{"compound": "ordered Ge0.25Si0.75O2", "space_group": "P2/m", "system": "(001)-plane biaxial strain: -1%", "method": "GGA-PBEsol", "theoretical Eg [eV]": 3.68}